Simulation summary

Crystal & Case & Functional & Remark & Si 2p3/2 core ionization energy (relative to the vacuum level of the surface with no adsorbate, calibrated using one experimental peak) [eV] & Binding energy offset of the silicon 2p3/2 photoemission peak from the substrate's own peak [eV] \\
\hline
amorphous SiO2 with 4.1 OH per nm² & Si atom (bonded to 2 F, and to O of the surface) of intact adsorbed SiF2, coverage 0.69 per nm² & HSE06 ΔSCF on r2SCAN+rVV10 geometries & its lab check passed, but had no case like this; one small patch, and a learned potential made the glass; the surface is metastable, as it has a lower form; at best metastable, as a reacted form is lower & 108.12 & -0.79 \\
bare Si(100), with buckled dimers (p(2×2)) & Si atom (in C6H16NSi; bonded to 2 H and N, and to Si of the surface) of reacted SiH3(NiPr2) (split into C6H16NSi (on Si) and H (on Si)), coverage 0.85 per nm² & PBEsol ΔSCF on r2SCAN+rVV10 geometries & its lab check passed, but had no case like this; other products may be lower & 105.96 & 1.62 \\